Task: estimate the rev-vdW-DF2 result for the decomposition of surface-bound HCOOH to surface-bound HCOO and H on Ir(111) with 2.9 coadsorbed CH<sub>2</sub>CHCH<sub>2</sub> per nm² (1.03 nm² cell).
Answer: stretched O-H bond length in the TS geometry (bond breaking) 1.33 Å, magnitude of the imaginary frequency at the transition state in the rigid-slab approximation 761 cm⁻¹, net atomic Bader charges summed over the adsorbate in the transition state -0.27 e and ΔZPE‡ (forward) -0.15 eV

Task: estimate the rev-vdW-DF2 result for the COOH* → CO<sub>2</sub>* + H* step on Al-terminated D0₂₃-ZrAl<sub>3</sub>(110).
Answer: stretched O-H bond length in the TS geometry (bond breaking) 1.41 Å, magnitude of the imaginary frequency at the transition state in the rigid-slab approximation 1375 cm⁻¹, net atomic Bader charges summed over the adsorbate in the transition state -1.67 e and ΔZPE‡ (forward) -0.23 eV

Task: estimate the rev-vdW-DF2 result for CH<sub>3</sub>OH* + F* -> CH<sub>3</sub>O* + HF* on Pt (111).
Answer: stretched O-H bond length in the TS geometry (bond breaking) 2.36 Å, H-F bond length in the transition state (forming bond) 0.94 Å, magnitude of the imaginary frequency at the transition state in the rigid-slab approximation 242 cm⁻¹ and net atomic Bader charges summed over the adsorbate in the transition state -0.36 e

Task: estimate the rev-vdW-DF2 result for the reaction H2O* → OH* + H* on Mo(110) precovered with 2.3 (EtCp) per nm² (1.75 nm² cell).
Answer: stretched O-H bond length in the TS geometry (bond breaking) 1.19 Å, magnitude of the imaginary frequency at the transition state in the rigid-slab approximation 1124 cm⁻¹, net atomic Bader charges summed over the adsorbate in the transition state -0.38 e and ΔZPE‡ (forward) -0.17 eV

Task: estimate the rev-vdW-DF2 result for CH<sub>3</sub>C(CH)OH(ads) → CH<sub>3</sub>C(CH)O(ads) + H(ads) on RuAl(110) with mixed Al/Ru termination.
Answer: stretched O-H bond length in the TS geometry (bond breaking) 1.32 Å, magnitude of the imaginary frequency at the transition state in the rigid-slab approximation 1299 cm⁻¹, net atomic Bader charges summed over the adsorbate in the transition state -1.18 e and ΔZPE‡ (forward) -0.17 eV